First-principles data

Q: What does LAK on r²SCAN geometries give for an O atom (bonded to 2 Ga and 1 Zn at 1.83 to 2.04 Å) in low-density a-InGaZnO$_4$ (ρ = 5.24 g/cm³) (sample 6, generated by quenching, no defect introduced) (remark: such values missed their lab check; a learned potential made the glass)?
A: The ¹⁷O quadrupolar coupling constant C_Q is 4.76 MHz.